[HSE06 on r2SCAN geometries] a-InGaZnO (In:Ga:Zn = 5:1:6), In atom (neighbours O at 2.11, 2.13, 2.15 and 2.25 Å; H at 1.85 Å; nearest metal Ga at 3.20 Å; 1.65 Å from the defect) at an O vacancy holding one H (charge -1; as H on metal; the missing O was bonded to 4 In; nearest metals In at 1.7 Å, In at 2.2 Å, In at 2.3 Å, In at 2.6 Å and In at 3.7 Å) (remark: such values missed their lab check, which had only other elements; a learned potential made the glass; it may ionize in a larger cell; metals trap two of the electrons, and in HSE06 such forms are almost never as stable as charge +1): quadrupole coupling C_Q of ¹¹⁵In = 361 MHz, field-gradient asymmetry η = 0.53
[HSE06 (relaxed in HSE06)] single F-for-O substitution in amorphous-phase InGaZnO4, at an O site originally bonded to Ga at 1.92 Å, Zn at 2.00 Å, Ga at 2.11 Å, In at 2.25 Å, Fermi level at the conduction band minimum, against ½F2 and ½O2 (remark: a learned potential made the glass; not checked against measurements; one site in one model): formation energy (charge +1) = -0.86 eV, formation energy (charge -1) = 0.53 eV
[DFT-r2SCAN] rutile GeO2 (P4_2/mnm, no. 136), (As_Ge + V_O) complex, charge-state-specific ground-state geometry (remark: not checked against measurements): relaxation volume (charge -1, Fermi level at the valence band top) = 7.0 Å³, relaxation volume (charge -1, Fermi level at the conduction band bottom) = -1.3 Å³, slope of the formation energy with tensile biaxial strain in the (001) plane (charge -1, Fermi level at the valence band top) = -141 meV/%, slope of the formation energy with tensile strain under uniaxial stress along [100] (charge -1, Fermi level at the valence band top) = -37 meV/%
[transition-state theory on rev-vdW-DF2//r2SCAN+rVV10] clean Ru(0001), reaction HfCp(NMe2)3 → Hf(C5H5)(NMe2)2* + NMe2* (HfCp(NMe2)3 = (cyclopentadienyl)tris(dimethylamido)hafnium) at a full inhibitor layer of diethyl sulfide (bound by Et2S → C2H5S* + C2H5*; 2.5 per nm²), surface cell area 1.57 nm², p = 10 Pa (remark: not checked against measurements; from a constrained structure, not a true saddle; the inhibitors move aside, over an unknown barrier; with estimated vibrations): log10 of the rate constant of the reaction from the adsorbed state in s⁻¹ (250 °C) = -14.1
[RPBE ΔSCF on r2SCAN+rVV10 geometries] clean Ir(111), surface Ir atom (bonded to 9 Ir, and to N and Ti of the adsorbate; 0.2 Å above the adsorbate-free surface's top heavy atom) beside intact adsorbed Ti(NMe2)4, θ = 0.98 nm⁻² (remark: its lab check passed, but had no case like this): core-level Ir 4f7/2 binding energy (from the Fermi level, calibrated to one measured line) = 60.66 eV, core-level Ir 4f7/2 binding-energy shift (relative to the substrate's own line) = -0.15 eV
[LC-ωPBE-D3(BJ)/SMD//B3LYP-D4] cleavage of the Zr–O bond by H3PO4 in water for the ZrF3-OZr(OH)3 cluster model of ZrO2, 3 further explicit waters, etchant at 1 mol/L, a second alternative to the lowest path found, a path on which the metal first binds the new group (remark: this method missed its lab check; the metal has fewer neighbors than in many solids, so may react far more easily than its film; the metal may hold too few waters; ωB97M-V's barriers on metals are below measured ones; forms with a further bridge, which can be much lower, were left out): Gibbs energy barrier at 25 °C (largest rise from the reactants or any minimum reached first) = 62.3 kJ/mol
[r2SCAN-D4//ωB97X-D3(BJ)] gaseous PF3, name: phosphorus trifluoride (remark: not checked against measurements; the ion is at best metastable): adiabatic electron affinity = -0.17 eV, anion vertical detachment energy = 2.41 eV
[harmonic transition-state theory on optB88-vdW//rev-vdW-DF2] H-transfer step from adsorbed CH3NCH to the Mo(111) surface, CH3NCH* → CH3NC* + H* (remark: the same calculation in rev-vdW-DF2 missed its lab check on barriers): log10 of the forward rate constant in s⁻¹ (200 °C) = 9.9, log10 of the forward rate constant in s⁻¹ (300 °C) = 10.4, log10 of the forward rate constant in s⁻¹ (400 °C) = 10.8, log10 of the backward rate constant in s⁻¹ (300 °C, per site at unit coverages) = 6.2
[RPBE on rescaled rev-vdW-DF2 geometries] out-diffusion of fluorine at the C54-TiSi2(111) surface with Si termination, axes a < b < c, 1.5 F atoms/nm², from its most stable site up to 2.15 Å deep to that on the surface (remark: not checked against measurements; the clean surface is partly reconstructed): overall barrier (without zero-point energy) = 0.02 eV
[transition-state theory on rev-vdW-DF2//r2SCAN+rVV10] a-Si3N4 with 4.3 NH2/nm² and 4.3 NH/nm², reaction N-H* + MoCl5 → N-MoCl4* + HCl at a full inhibitor layer of hexafluoroacetylacetone (enol) (bound by Hhfac + NH2* → C5HO2F6* + NH3; 1.7 per nm²), less one molecule per cell,, surface cell area 1.16 nm², p = 10 Pa (remark: not checked against measurements; its edge-sharing tetrahedra may be unusually reactive; one patch of a glass that a learned potential made; the slab has a lower form; with estimated vibrations): log10 of the net rate per site in s⁻¹, ignoring competing reactions (250 °C) = -0.7, log10 of the net rate per site in s⁻¹, ignoring competing reactions (400 °C) = -0.7, log10 of the net rate per site in s⁻¹, ignoring competing reactions (550 °C) = -0.7
[DFT-HSE06] HfO2 (Pca21), interstitial W (remark: a lower state may be missing; spin-orbit coupling matters here, and is left out; less sure for a partly filled d or f shell; the host's gap may be too narrow; this method missed its lab check): transition level above valence band (+5/+4) = 2.03 eV, transition level below conduction band (+5/+4) = 4.04 eV, transition level above valence band (+2/+1) = 3.86 eV, transition level below conduction band (+2/+1) = 2.22 eV, transition level above valence band (+1/0) = 4.44 eV, transition level below conduction band (+1/0) = 1.64 eV
[rev-vdW-DF2//r2SCAN+rVV10] β-ZrF4(100) with one added ZrF4 unit, reaction Zr(TMEDA)* + 4 F* → ZrF4(TMEDA)(g) (TMEDA = tetramethylethylenediamine) at the added Zr atom (originally bonded to 6 F), 1.54 nm² cell (remark: not checked against measurements): desorption energy of the etch product = 1.95 eV
[r2SCAN with HSE06 band edges] YAl3N4 (Cm, no. 8), point defect H_N, ordered alloy, lattice site 2a, coordination shell Al ×2, Y ×2 at avg. 1.99 Å: highest stable charge = 2 e, lowest stable charge = 0.00 e
[rev-vdW-DF2] 2-atom ruthenium cluster supported on hydroxylated α-Al2O3(0001) bearing 15.3 bridging OH per square nanometre, most stable structure located, not reacted with the substrate (remark: the same calculation in r2SCAN+rVV10 missed its lab check; rests on an intact structure that is metastable against reacting with the surface): binding energy per atom against isolated adatoms (positive if bound) = 1.90 eV, energy to detach one atom as an isolated adatom = 3.80 eV
[r2SCAN with HSE06 band edges] 3C-SiC, point defect K_i (remark: a lower state may be missing): highest stable charge = 1 e, lowest stable charge = 0.00 e
[DFT-r2SCAN] TiN (Fm-3m, no. 225), freestanding 1.06 nm (100) film, 5 monolayers (remark: not checked against measurements): excess energy over the bulk crystal (0 K) = 0.166 eV/atom, excess energy per nominal surface area (0 K) = 1.48 J/m²